Simulation summary

At the r2SCAN level, orthorhombic CuLa2Mg4Ni (space group Amm2, orthorhombic) shows an electrons per atom (filled shells, Cu 3d) of 9.8 and a band centre from the Fermi level (filled shells, Cu 3d) of -3.29 eV.
At the r2SCAN level, tetragonal Ge2NpPd2 (space group I4/mmm, tetragonal) shows an electrons per atom (filled shells, Np 6d) of 2.2, a band centre from the Fermi level (filled shells, Np 6d) of -2.80 eV, an electrons per atom (filled shells, Np 5f) of 4.1, a band centre from the Fermi level (filled shells, Np 5f) of -0.95 eV, an electrons per atom (filled shells, Pd 4d) of 9.2 and a band centre from the Fermi level (filled shells, Pd 4d) of -3.46 eV.
According to r2SCAN, rhombohedral NiRh2Sc4 (space group R-3m, rhombohedral) has an electrons per atom (filled shells, Sc 3d) of 1.8, a band centre from the Fermi level (filled shells, Sc 3d) of -2.07 eV, an electrons per atom (filled shells, Ni 3d) of 8.9, a band centre from the Fermi level (filled shells, Ni 3d) of -1.95 eV, an electrons per atom (filled shells, Rh 4d) of 8.5 and a band centre from the Fermi level (filled shells, Rh 4d) of -2.89 eV.
According to r2SCAN+U, orthorhombic CuO4RhZn (space group Imma, orthorhombic) has an electrons per atom (filled shells, O 2p) of 5.0 and a band centre from the Fermi level (filled shells, O 2p) of -4.15 eV.
According to r2SCAN, Cs2K4Be2O5 (space group C2/m) has an electrons per atom (filled shells, Cs 5p) of 5.9, a band centre from the valence band top (filled shells, Cs 5p) of -8.33 eV, an electrons per atom (filled shells, K 3p) of 6.0, a band centre from the valence band top (filled shells, K 3p) of -13.05 eV, an electrons per atom (filled shells, O 2p) of 5.2 and a band centre from the valence band top (filled shells, O 2p) of -1.14 eV.
At the r2SCAN level, tetragonal BiMg3Pt12 (space group P4/mmm, tetragonal) shows an electrons per atom (filled shells, Pt 5d) of 9.1, a band centre from the Fermi level (filled shells, Pt 5d) of -3.27 eV, an electrons per atom (filled shells, Bi 6s) of 1.8, a band centre from the Fermi level (filled shells, Bi 6s) of -11.24 eV, an electrons per atom (filled shells, Bi 6p) of 2.9 and a band centre from the Fermi level (filled shells, Bi 6p) of -5.44 eV.
According to r2SCAN, rhombohedral B2PdPt6Sr3 (space group R-3m, rhombohedral) has an electrons per atom (filled shells, Pd 4d) of 9.5, a band centre from the Fermi level (filled shells, Pd 4d) of -2.60 eV, an electrons per atom (filled shells, Pt 5d) of 9.0, a band centre from the Fermi level (filled shells, Pt 5d) of -3.68 eV, an electrons per atom (filled shells, B 2p) of 2.6 and a band centre from the Fermi level (filled shells, B 2p) of -5.27 eV.
At the r2SCAN level, tetragonal As2Bi2MnNi7 (space group I4/mmm, tetragonal) shows an electrons per atom (filled shells, Bi 6p) of 3.2, a band centre from the Fermi level (filled shells, Bi 6p) of -3.51 eV, an electrons per atom (filled shells, As 4s) of 1.7, a band centre from the Fermi level (filled shells, As 4s) of -11.50 eV, an electrons per atom (filled shells, As 4p) of 3.7 and a band centre from the Fermi level (filled shells, As 4p) of -3.86 eV.
At the r2SCAN level, tetragonal GaNi9V2 (space group P4/mmm, tetragonal) shows an electrons per atom (filled shells, Ga 4p) of 2.6 and a band centre from the Fermi level (filled shells, Ga 4p) of -4.56 eV.
According to r2SCAN, ternary skutterudite Rh2Ge3S3 (space group R-3) has an electrons per atom (filled shells, Rh 4d) of 8.2, a band centre from the valence band top (filled shells, Rh 4d) of -3.24 eV, an electrons per atom (filled shells, Ge 4s) of 1.5, a band centre from the valence band top (filled shells, Ge 4s) of -8.66 eV, an electrons per atom (filled shells, Ge 4p) of 2.3 and an electrons per atom (filled shells, S 3p) of 4.4.
At the r2SCAN level, orthorhombic CuGa3Hf4 (space group Pmm2, orthorhombic) shows an electrons per atom (filled shells, Hf 5d) of 3.0, a band centre from the Fermi level (filled shells, Hf 5d) of -1.80 eV, an electrons per atom (filled shells, Cu 3d) of 9.6, a band centre from the Fermi level (filled shells, Cu 3d) of -3.57 eV, an electrons per atom (filled shells, Ga 4s) of 1.0 and a band centre from the Fermi level (filled shells, Ga 4s) of -6.92 eV.
At the r2SCAN level, orthorhombic Si17Y10 (space group Imm2, orthorhombic) shows an electrons per atom (filled shells, Y 4d) of 2.3, a band centre from the Fermi level (filled shells, Y 4d) of -2.61 eV, an electrons per atom (filled shells, Si 3p) of 2.9 and a band centre from the Fermi level (filled shells, Si 3p) of -3.70 eV.
According to r2SCAN, Sc2CoGa2 (space group C2/m) has an electrons per atom (filled shells, Sc 3d) of 1.8, a band centre from the Fermi level (filled shells, Sc 3d) of -1.71 eV, an electrons per atom (filled shells, Co 3d) of 7.9, a band centre from the Fermi level (filled shells, Co 3d) of -1.68 eV, an electrons per atom (filled shells, Ga 4s) of 1.2 and a band centre from the Fermi level (filled shells, Ga 4s) of -6.59 eV.
At the r2SCAN level, cubic MnPtRhSc (space group F-43m, cubic) shows an electrons per atom (filled shells, Pt 5d) of 9.0 and a band centre from the Fermi level (filled shells, Pt 5d) of -4.08 eV.
According to r2SCAN, tetragonal Ga2MoTi5 (space group P-4m2, tetragonal) has an electrons per atom (filled shells, Ga 4p) of 2.7 and a band centre from the Fermi level (filled shells, Ga 4p) of -2.60 eV.
At the r2SCAN level, MnSb3 (space group Pnma) shows an electrons per atom (filled shells, Mn 3d) of 5.5, a band centre from the Fermi level (filled shells, Mn 3d) of -3.46 eV, an electrons per atom (filled shells, Sb 5s) of 1.8, a band centre from the Fermi level (filled shells, Sb 5s) of -9.53 eV, an electrons per atom (filled shells, Sb 5p) of 3.4 and a band centre from the Fermi level (filled shells, Sb 5p) of -3.11 eV.